Simulation summary

According to DFT (PBEsol), ThBeSi [I4_1md, No. 109] has a density of 8.00 g/cm³ and a states at Fermi level of 0.09 per eV per atom.